Computed values

Q: What does r2SCAN give for ordered Sr0.5Ca0.5Sc2O4 [Amm2, #38]?
A: The density is 4.198 g/cm³, the mean distance to the nearest neighbour is 2.136 Å, the lattice constant a is 10.52 Å, the lattice constant b is 3.153 Å, the lattice constant c is 10.39 Å and the mean distance from the Sc site to its 6 nearest neighbours is 2.148 Å.

Q: What does MACE-MPA-0 (machine-learned potential) give for Mn4Co3Ni [I4/mmm, #139]?
A: The shear modulus (Hill average) is 92.94 GPa, the Young's modulus (Hill average) is 236.3 GPa, the elastic constant C11 is 326.3 GPa, the elastic constant C12 is 54.36 GPa, the elastic constant C13 is 136.4 GPa and the elastic constant C33 is 241.0 GPa.

Q: What does MACE-MPA-0 (machine-learned potential) give for ordered MnS0.5Te0.5 [Pmc21, #26]?
A: The shear modulus (Hill average) is 13.27 GPa, the Young's modulus (Hill average) is 35.60 GPa, the Poisson's ratio (Hill average) is 0.341, the longitudinal speed of sound in a polycrystal is 3.673 km/s, the transverse speed of sound in a polycrystal is 1.804 km/s and the elastic Debye temperature is 200.0 K.

Task: estimate the MACE-MPA-0 (machine-learned potential) result for AuSnCo6In4 [P3m1].
Answer: elastic constant C44 15.40 GPa, Poisson's ratio (Hill average) 0.401, longitudinal speed of sound in a polycrystal 3.447 km/s, transverse speed of sound in a polycrystal 1.400 km/s and elastic Debye temperature 185.1 K

Q: What does PBEsol give for Sc4Po3Te [Pm-3m]?
A: The density of states within about 0.2 eV of the Fermi level is 0.833 states/eV per atom, the shear modulus (Hill average) is 22.38 GPa, the Young's modulus (Hill average) is 60.02 GPa, the elastic constant C11 is 148.8 GPa, the elastic constant C12 is 20.04 GPa and the elastic constant C44 is 8.95 GPa.

Task: estimate the TASK result for C6H10N22O4 [P-1, #2] (at 3 GPa).
Answer: theoretical band gap 3.10 eV

Task: estimate the PBEsol+D3(BJ) result for MgCdSe2 [P3m1].
Answer: energy of formation -0.83 eV per atom

Q: What does r2SCAN give for Ti3MoSi4C8 [R3m, #160] (at 6 GPa)?
A: The change in volume is -2.811 %.